r2SCAN+D3(BJ)-ATM gives a neutral missing zinc atom (site 1 of 3) in MgO₇Zn₆ (Imm2, orthorhombic) (28-atom cell, from the pure elements) an E_form of 6.3 eV. HSE06 gives ordered PbS₀.₅Te₀.₅(112̄0) (R3m, rhombohedral) (6.4 Å film) an E_surf of 0.2 J/m^2.